Computed values

At the RPBE on r2SCAN geometries level, Feᵢ diffusion in hexagonal Ta₂AlC [P6₃/mmc, No. 194] (remark: not checked against measurements) shows a migration barrier within the (001) plane of 0.35 eV, an upper bound on the migration barrier for three-dimensional diffusion of 5.63 eV and a highest saddle-point energy along the Fe diffusion path relative to bulk Fe of 1.91 eV. According to r2SCAN+rVV10//rev-vdW-DF2, CH₃CHCH₂* ⟶ CH₂CHCH₂* + H* on a 5.1 nm⁻² Cl-precovered, Si-terminated IrSi(011) surface (b < a < c) (1.57 nm² cell) (remark: the same calculation in rev-vdW-DF2 missed its lab check on clean surfaces' barriers; the layer rearranges into a higher form than its reference, and a lower one may exist) has a transition-state energy relative to the adsorbed reactant of 0.50 eV, a transition-state energy relative to the separately adsorbed products of 0.78 eV and a ΔΔE_TS (covered − clean, each vs. gas phase) of 0.46 eV. According to r2SCAN meta-GGA, the Ag-doped (112̄4)[11̄00] symmetric tilt GB in hcp Ru (substituting on the most compressed Ru site, one solute atom per 0.65 nm²) (remark: this method missed its lab check) has a ΔE_seg (bulk Ru substitutional reference, negative = exothermic segregation) of -0.13 eV. At the transition-state theory on ωB97M-V//r2SCAN+rVV10 level, the reaction O-H* + O-TiBr3* → (O)2TiBr2* + HBr (later ligand exchange; following O-H* + TiBr4 → O-TiBr3* + HBr; the grafted Ti is bonded to one O and one OH of the surface) on hydroxylated anatase-phase TiO₂ (001), terminal OH site density 4.7 per nm² (1.28 nm² cell) (remark: r2SCAN+rVV10 missed its lab check on barriers) shows a log10 k (k in s⁻¹) at 100 °C of 5.7, a log10 k (k in s⁻¹) at 200 °C of 7.1, a log10 k (k in s⁻¹) at 300 °C of 8.0 and a log10 k (k in s⁻¹) at 400 °C of 8.7.